{"formula": "4H-SiC", "sg": "P63mc", "case": "Nb on C's site, 4H polytype, quasi-cubic (k) C site, charge +2, 1 unpaired electron, Nb relaxed off the site, no free-carrier scattering, 1e20 defects/cm³", "xc": "PBEsol (partly with r2SCAN force constants) + T-matrix and Boltzmann transport", "remark": "the same calculation in r2SCAN missed its lab check on dopants that give free carriers; the defect's scattering is probably a little low; leaves out scattering by the defect's spin or reorientation; from a small supercell, whose images affect the defect strongly", "average phonon-defect scattering rate at 2 THz due to force-constant changes only [ns⁻¹]": 0.41, "average phonon-defect scattering rate at 3 THz due to force-constant changes only [ns⁻¹]": 2.2, "average phonon-defect scattering rate at 4 THz due to force-constant changes only [ns⁻¹]": 8.0, "average phonon-defect scattering rate at 6 THz due to force-constant changes only [ns⁻¹]": 130, "average phonon-defect scattering rate at 8 THz due to force-constant changes only [ns⁻¹]": 200, "average phonon-defect scattering rate at 12 THz due to force-constant changes only [ns⁻¹]": 220}
{"formula": "the reaction CHCCHC* → CCHCC* + H* on Al/Ir-terminated IrAl(110)", "xc": "RPBE//rev-vdW-DF2", "remark": "a much lower path may exist", "barrier height from the adsorbed reactant to the transition state [eV]": 1.17}
{"formula": "gaseous GaHMe2⁻", "case": "doublet, anion of: hydridodimethylgallium", "xc": "ωB97X-D3(BJ)", "remark": "the ion is at best metastable", "centre-to-ligand Ga–H distance [angstrom]": 1.630, "centre-to-ligand Ga–C distance [angstrom]": 2.039, "angle subtended at Ga by two C atoms [degrees]": 110, "C-Ga-H bond angle [degrees]": 111}
{"formula": "wurtzite ZnO", "sg": "P63mc", "case": "point defect Sn_Zn, defect charge of +2", "xc": "r2SCAN", "remark": "such values missed their lab check", "O 1s binding-energy shift from the defect-free crystal in the initial-state approximation (average of 4 atoms 2.0 Å from the defect center) [eV]": 1.91, "initial-state O 1s BE shift vs. pristine bulk (one atom, 3.1 Å from defect center) [eV]": 1.05}
{"formula": "Ir(111), with a quarter layer of O in fcc hollows (2×2)", "case": "Cl atom (bonded to Hf; one of 2 alike) of intact adsorbed HfCl4, coverage 0.98 per nm²", "xc": "r2SCAN on r2SCAN+rVV10 geometries", "ground-state partial charge on Cl from Bader analysis [e]": -0.60, "q_Bader(Cl) with the core hole (hole charge included) [e]": 0.06, "adsorbate's uptake of Bader electrons in response to core ionisation (overstates the charge transfer)": 0.49, "difference between the highest and lowest initial-state Cl 2p3/2 shifts of like atoms [eV]": 0.15}
{"formula": "elementary step TiBr4* + AlCl2* → AlBrCl2* + TiBr3* on Al-terminated Al3Ti(110)", "xc": "rev-vdW-DF2", "remark": "this method missed its lab check; the program warned about an electronic state", "reaction barrier referenced to the separately adsorbed reactants [eV]": 0.25}
{"formula": "dissociation of adsorbed CH2CCHC into adsorbed CH2CCC and H on the Ni/Si-terminated NiSi(111) surface", "xc": "r2SCAN+rVV10//rev-vdW-DF2", "remark": "the same calculation in rev-vdW-DF2 missed its lab check", "barrier height from the adsorbed reactant to the transition state [eV]": 1.46}
{"formula": "wurtzite CdSe", "case": "point defect Cl_Se, under the most favourable growth conditions for the dopant, Δμ_Cl = -2.14 eV and Δμ_Se = -1.45 eV relative to the elemental phases", "xc": "r2SCAN+rVV10 with HSE06 band edges + a hydrogenic model with r2SCAN's band mass", "remark": "not checked against measurements", "ΔEf(q = 0) with the Fermi energy at the VBM [eV]": 0.61}
{"formula": "aqueous oxidation of the Si-C bond of Si(OH)3-CH2SiH3 (a cluster model of SiC or SiCO) by HO2⁻", "case": "3 extra explicit H2O, [etchant] = 1 M, multistep oxidation pathway", "xc": "ωB97M-V/SMD//B3LYP-D4", "remark": "this method missed its lab check; the change with temperature is unreliable; probably too high, as this functional overestimates saddles with a long O-O bond", "ΔG‡ at 80 °C (maximum rise in G from the reactants or any prior minimum) [kJ mol⁻¹]": 126.5, "log10 of the pseudo-first-order Eyring rate constant per bond in s⁻¹ at 80 °C and 1 mol/L etchant": -5.8}
{"formula": "NO2-adsorbed α-cristobalite SiO2 (101) surface, 4.9 single silanol groups/nm²", "case": "intact molecule, surface coverage 0.61 nm^-2", "xc": "ωB97M-V//r2SCAN+rVV10", "remark": "the same calculation in r2SCAN+rVV10 missed its lab check", "E_ads (negative for stable adsorption) [eV]": -0.26}
{"formula": "a free-standing (001) film of 8 cation layers cut from polar orthorhombic (Pca21) ZrO2", "case": "polar axis c, 1×2 cell, with 1 × (O²⁻ added on the positive face and O²⁻ taken off on the negative face) per 53 Å² cell", "xc": "one-shot HSE06 on r2SCAN+rVV10 orbitals and geometries", "remark": "not checked against measurements; the k-mesh can miss a band edge", "electron affinity (EA) based on the bulk conduction band edge, on the face with positive polarisation charge [eV]": 2.86, "EA (bulk band edge, negative polar face) [eV]": 3.00}
{"formula": "initially bare β-Si3N4(10-10), after replacing 2.3 N per nm² by 3 Cl each", "case": "1.32 nm² cell", "xc": "r2SCAN+rVV10", "remark": "a rebuilt layer, which a real surface needn't reach", "HOMO level of the slab's upper half relative to vacuum [eV]": -6.14, "E_LUMO − E_vac for the upper half of the slab [eV]": -2.21}
{"formula": "non-crystalline RuO2 skin on Ru(0001) carrying 3.8 OH groups per nm² (native oxide of ruthenium, modelled)", "case": "reaction Ru(tmm)(CO)3 → Ru(tmm)(CO)2* + CO (Ru(tmm)(CO)3 = tricarbonyl(trimethylenemethane)ruthenium) at a full inhibitor layer of acetic acid (bound by AcOH + OH* → C2H3O2* + H2O; 3.8 per nm²), less one molecule per cell,, in-plane cell area 1.57 nm²", "xc": "rev-vdW-DF2//r2SCAN+rVV10", "remark": "not checked against measurements; from a constrained structure, not a true saddle; its electronic state is in doubt; one patch of a glass that a learned potential made; the reference layer relaxed to a lower form; the true top may be higher", "ΔETS (vs. separated reactants) [eV]": 0.93, "activation barrier from the adsorbed state [eV]": 1.54, "inhibitor-induced shift in transition-state energy (inhibited minus uninhibited surface, each at its best site) [eV]": 0.34}
{"formula": "c-In2O3", "case": "point defect Hg_In, defect charge +1, In site with CN = 6, host d(In–O) = 2.13–2.23 Å", "xc": "r2SCAN", "remark": "such values missed their lab check", "O 1s binding-energy shift from the defect-free crystal in the initial-state approximation (average of 2 atoms 2.0 Å from the defect center) [eV]": 1.65, "O 1s binding-energy shift from the defect-free crystal in the initial-state approximation (average of 2 atoms 2.1 Å from the defect center) [eV]": 1.43, "O 1s binding-energy shift from the defect-free crystal in the initial-state approximation (average of 2 atoms 2.5 Å from the defect center) [eV]": -0.08, "O 1s binding-energy shift from the defect-free crystal in the initial-state approximation (average of 2 atoms 4.6 Å from the defect center) [eV]": 0.46}
{"formula": "bond scission in a free In(SH) molecule yielding In and SH", "xc": "r2SCAN-D4//ωB97X-D3(BJ)", "remark": "not checked against measurements", "0 K bond dissociation energy [eV]": 3.20}
{"formula": "gas-phase reaction PH2(iBu) → PH3 + Me2C=CH2", "xc": "PBE0-D3(BJ)", "remark": "not checked against measurements", "enthalpy change of the reaction at 298 K [kJ mol⁻¹]": 88.4, "molar reaction entropy Δ_rS_m at 298 K and 1 bar [J/(mol K)]": 148}
{"formula": "low-density a-InGaZnO4 model with ρ = 5.53 g·cm⁻³", "case": "O atom (bonded to 2 In and 2 Ga at 1.90 to 2.26 Å), non-defective cell, melt-quench realization 8", "xc": "r2SCAN", "remark": "such values missed their lab check; a learned potential made the glass", "C_Q(¹⁷O) [MHz]": 2.23, "asymmetry parameter η of the electric field gradient tensor": 0.38}
{"formula": "in-layer Hf interstitial defect in free-standing ML 1T-HfS2", "xc": "rev-vdW-DF2", "remark": "such values missed their lab check", "(2+/+) level relative to the valence band maximum [eV]": 0.70, "(2+/+) level's depth below the conduction band minimum [eV]": 0.52, "defect level ε(+2/+1) with respect to the vacuum level [eV]": -5.82}
{"formula": "amorphous Ga-Zn-O with Ga:Zn = 5:1", "case": "Ga atom (bonded to 5 O at 1.83 to 2.15 Å), non-defective cell, melt-quench realization 1", "xc": "HSE06 on r2SCAN geometries", "remark": "such values missed their lab check; a learned potential made the glass", "nuclear quadrupole coupling constant C_Q of ⁷¹Ga [MHz]": -20.0}
{"formula": "gaseous CuF(OH)", "case": "name: fluoro(hydroxo)copper", "xc": "CCSD(T)//ωB97X-D3(BJ)", "remark": "not checked against measurements; a ground state's spin is unsure", "adiabatic ionization energy [eV]": 11.22}
{"formula": "amorphous sp²-bonded BN", "case": "one Ne atom, at one cell's lowest site, centred 3.02 Å from the nearest atom of the undisturbed glass, closest contact Ne to B 3.03 Å", "xc": "r2SCAN on r2SCAN+rVV10 geometries", "remark": "not checked against measurements; the glass is a bond-switching model", "solution energy (relative to the free gas, negative if bound) [eV]": -0.07}
{"formula": "reaction Co(iPr-amd)2(g) + Al(CH3)3(g) → CoAl(s) + 2 CH3CN(g) + 13/2 C2H4(g) + 2 HCN(g) + 9/2 H2(g)", "case": "iPr-amd: N,N'-diisopropylacetamidinate", "xc": "optB88-vdW//rev-vdW-DF2", "remark": "this method missed its lab check, putting depositions too far uphill", "electronic contribution to the reaction energy [eV]": 9.91, "Gibbs reaction energy at 200 °C, all gases at 1 bar each [eV]": -0.79, "Gibbs reaction energy at 300 °C, all gases at 1 bar each [eV]": -2.68, "Gibbs reaction energy at 400 °C, all gases at 1 bar each [eV]": -4.56}
{"formula": "cubic intermetallic NiAl", "sg": "Pm-3m", "case": "point defect Au_Ni", "xc": "r2SCAN", "net Bader charge of gold [e]": -2.49, "magnetic moment on the Au atom [Bohr magnetons]": 0.0, "trace of the relaxation volume tensor [Å³]": 8.8, "closest Au-Al contact [angstrom]": 2.59, "closest Au-Ni contact [angstrom]": 2.87}
{"formula": "interstitial H in amorphous In-Ga-Zn-O with an In:Ga:Zn atomic ratio of 4:2:3", "case": "168-atom model no. 3", "xc": "HISS", "remark": "a learned potential made the glass; not checked against measurements", "depth of the (+1/-1) level below the conduction band edge with each charge state at its most stable site and only the hydride counted at -1 [eV]": -0.24, "thermodynamic (+1/-1) level measured downwards from the conduction band minimum, with the site optimized separately for each charge state [eV]": -0.02}